DFT results

r2SCAN+rVV10 gives Be4OF6 (C2, monoclinic) an energy of formation of -3.40 eV per atom.
DFT-PBE gives intermetallic Ca5Pb3 (P63/mcm, hexagonal) an energy of formation of -0.53 eV per atom.